DFT results

one chlorine atom incorporated in MnP-type RhSi at the rhodium lattice site 3.3 Å below the (011) surface terminated by silicon (axis convention b < a < c, Cl relaxes away from the substitutional site) was studied in rev-vdW-DF2 (remark: this method missed its lab check on pure metals; a whole plane shifted sideways, so it may depend on the slab's size), where its substitution energy (Cl taken from gaseous HCl minus ½ H2, Rh returned to solid Rh) equals 4.22 eV.

Co_Ir in the outermost atomic layer of Ir(100) was studied in BEEF-vdW on rescaled rev-vdW-DF2 geometries (remark: the same calculation in rev-vdW-DF2 missed its lab check on pure metals; the real surface reconstructs, unlike this one), where its substitution energy (Co taken from ferromagnetic solid Co, Ir returned to solid Ir) equals 0.05 eV and its segregation energy (from the like site 3.8 Å deep, negative if this site is favored) equals -0.14 eV.

Within RPBE on r²SCAN geometries, substitutional molybdenum on an tungsten site in a-WN (averaged over sites) (remark: not checked against measurements; a learned potential made the glass) is found to have a substitution energy (against bulk Mo and bulk W) of -0.37 eV.

one Mo atom filling a monovacancy 0.7 Å beneath the Ru(10$\bar{1}$0) surface was studied in r²SCAN+rVV10 on rescaled rev-vdW-DF2 geometries (remark: the same calculation in rev-vdW-DF2 missed its lab check on pure metals), where its substitution energy (Mo taken from solid Mo, Ru returned to solid Ru) equals -0.48 eV and its segregation energy (from the like site 4.6 Å deep, negative if this site is favored) equals -0.24 eV.